First-principles data

Compound & Symmetry & Case & Theory & Remark & Result \\
\hline
Cs$_2$FBr & Fm$\bar{3}$m, no. 225 & - & GGA-PBEsol & - & hole effective mass (harmonic mean over directions) 2.071 m0 \\
beta-MoGe$_2$ & I4/mmm, no. 139 & - & LDA & - & density of states within about 0.2 eV of the Fermi energy 0.278 states/eV per atom; average v$_F$ 3.926 10⁵ m/s \\
SnPdY & F$\bar{4}$3m, no. 216 & - & r²SCAN & without LO-TO splitting & top zone-centre optical mode 166 cm⁻¹ \\
ZrMoS$_4$ & Cmmm, no. 65 & - & GGA-PBEsol & - & volume per atom 20.3 Å^3/atom \\
Pb4Hg4S7Se & Cm & - & revTPSS & doubtful: it includes the strain energy of another functional's geometry & enthalpy of formation -0.19 eV/atom \\
Pt$_2$ZrSe$_6$ & P$\bar{3}$m1, no. 164 & +2% [1$\bar{1}$00] uniaxial strain, lateral dimensions fixed & PBE+D3(BJ) & - & average nearest-neighbor distance 2.580 Å; d$_{min}$(Se–first shell) 2.519 Å; longest Se bond length in the first coordination shell 2.712 Å \\
SnCd$_4$SiO$_8$ & I$\bar{4}$, no. 82 & ε_[001] = +0.75%, uniaxial & r²SCAN & - & calculated bandgap 1.50 eV \\
HgI2 & - & sheet, on the lattice of CdI2 & HSE & - & CBM depth below vacuum 4.79 eV \\